Computed values

Crystal  Theory  Remark  Work of separation [J m⁻²]
Ru(10-10) on SrBi2O4(100)  r²SCAN+rVV10  this method failed a lab check: work of separation  1.08